{"formula": "BaMgMnS3", "sg": "Cmcm, orthorhombic", "xc": "DFT (r2SCAN)", "CBM effective mass [mₑ]": 0.68}
{"formula": "2H-caesium nickel fluoride", "xc": "r2SCAN+U", "magnetic moment per atom [μB/atom]": 0.40, "experiment": "CsNiF3 (phase not stated): saturation moment per atom 0.12 μB (4.2 K, not the form ordering near 2.7 K)"}
{"formula": "TlCuCrCl6", "sg": "C2", "xc": "r2SCAN+U+rVV10", "electron DOS effective mass [mₑ]": 17, "effective density of states in the conduction band at 300 K [per cm³]": 1.8e+21, "ΔE to next CB (same spin) [eV]": 1.23, "mh* [mₑ]": 2.3, "mdh* [mₑ]": 2.5, "effective density of states at the valence band edge at 300 K [per cm³]": 1e+20}
{"formula": "STeV", "sg": "C2/m, monoclinic", "xc": "r2SCAN+rVV10", "magnetic moment per atom [μB/atom]": 0.00}